Calculated properties

compound & space group & case & theory & remark & result \\
\hline
NbTaCN & P6$_{3}$mc & neutral Nb on the Ta site, 32-atom cell, μ$_{i}$ = μ$_{i}$(pure element) & optB88-vdW & doubtful: it includes the strain energy of another functional's geometry & E$_{form}$ 0.00 eV \\
Sc2AsSe & P4/mmm & neutral Se vacancy, 32-atom cell, from the pure elements & HSE & doubtful: it includes the strain energy of another functional's geometry & E$_{form}$ 4.16 eV \\
theta-CuAl$_{2}$ & - & Cd dopant on a Cu site, 25% Cd doping & HSE & - & N(E) within ~0.4 eV of E$_{F}$ 0.268 states/eV per atom \\
SnH$_{2}$F$_{2}$ & P2$_{1}$ & freestanding sheet, number of layers: 2 & rVV10 & - & cleavage energy 0.18 J/m^2 \\
SrAgZn2In & Imm2 & (010) surface, 8.7 Å film & WC & - & N(E) within ~0.2 eV of E$_{F}$ 0.485 states/eV per atom \\
YLaAsSb & R3m & - & r2SCAN-L & - & theoretical energy gap 0.00 eV \\
Bi3SbS6 & Cmc21 & (100) surface, 10.9 Å film & sX-LDA & doubtful: the cells may differ in a second way, such as a distortion that only some of them made, so their differences needn't come from the stated change & theoretical energy gap 2.00 eV \\
Sc5TiAs6 & C2/m & (010) surface, 11.4 Å film & GGA-PBEsol & - & surface formation energy 1.47 J/m^2 \\
SnCd$_{2}$GeP$_{3}$As & P1 & - & PET-OMat-S+D3(BJ) (machine-learned potential) & - & isotropic aggregate V$_{S}$ 2.467 km/s; θ$_{D}$ from the mean sound velocity 282.6 K \\
PtCuCaGe$_{2}$ & I$\bar{4}$m2 & Na dopant on a Ca site, 1 out of 5 & PET-OMat-S (machine-learned potential) & - & substitution energy 1.51 eV \\
Zn$_{2}$Cd$_{3}$Te$_{5}$(100) surface & I$\bar{4}$m2 & thickness t = 6.7 Å & GGA-PBEsol & - & surface formation energy 0.31 J/m^2 \\
Y2Sc6AlGaN10 & C2 & - & SevenNet-l3i5 (machine-learned potential) & - & volume 11.8 Å³/atom \\
AgMg$_{2}$Ca$_{3}$(110) surface & P4/mmm & thickness t = 7.9 Å & HSE & doubtful: it includes the strain energy of another functional's geometry & surface formation energy 0.59 J/m^2 \\
IrB$_{3}$ & P$\bar{6}$m2 & - & HSE & - & N(E) within ~0.4 eV of E$_{F}$ 0.303 states/eV per atom \\
Zn$_{3}$Hg$_{2}$Se$_{4}$Te & Cm & - & r²SCAN & - & a 7.289 Å; lattice constant b 4.215 Å; lattice constant c 17.48 Å; calculated density 6.501 g/cm³; average nearest-neighbor distance ⟨d$_{NN}$⟩ 2.539 Å; mean interatomic distance between selenium and its 4 nearest neighbouring atoms 2.581 Å \\
antifluorite Mg2Ge & Fm-3m & Li substituting for Mg, 1 in 32 & GGA-PBEsol & - & substitution energy -0.09 eV \\
RhPtPd6 & P4/mmm & - & GGA-PBEsol & - & N(E) within ~0.4 eV of E$_{F}$ 1.646 states/eV per atom \\
Mg2ScCu & C2/m & Li substituting for Mg (12-fold site), 1 in 16 & HSE & - & N(E) within ~0.4 eV of E$_{F}$ 0.560 states/eV per atom \\
InSbS2Se & P21/m & sheet, 2 layers & rVV10 & - & ionization energy 5.83 eV \\
YRu2Ga2C & P4/mmm & - & HSE12s & - & N(E) within ~0.4 eV of E$_{F}$ 0.330 states/eV per atom \\
CuAgIrY$_{3}$Mg$_{3}$ & P3 & - & HISS & - & N(E) within ~0.4 eV of E$_{F}$ 0.618 states/eV per atom \\
Rb$_{2}$SiH$_{5}$F & I4mm & neutral H vacancy defect (site 1 of 2), 36-atom cell, μ$_{i}$ = μ$_{i}$(pure element) & GGA-PBEsol & - & E$_{form}$ 1.49 eV \\
Ga$_{2}$Pd$_{3}$Ba & P6/mmm & - & r²SCAN & - & N(E) within ~0.4 eV of E$_{F}$ 0.307 states/eV per atom \\
WPt12 & Im-3 & (001) surface, 11.1 Å film & GAM & - & workfunction 5.23 eV \\